| Crystal | Method | Remark | Mixing enthalpy (reference states: Ni and Pd, both in space group Fm-3m) [meV per atom] |
|---|---|---|---|
| L12-ordered NiPd3 | DFT (r2SCAN) | doubtful | 18.24 |